[RPBE at r2SCAN's lattice] indium gallium zinc oxide (InGaZnO4) in P2/m, N-F pair (N_O–F_O), Ga and Zn arranged in rows, defect of C1 symmetry in the 0 charge state: interatomic distance d_N–Ga from the defect N, averaged over 2 adjacent Ga atoms = 1.880 Å, length of the defect's F-Ga bond = 1.938 Å